First-principles data

At the PBEsol level, a (001) film of Ru (about 10 Å thick, with Co for the outermost Ru) shows a magnetic moment per atom of 0.60 μB/atom.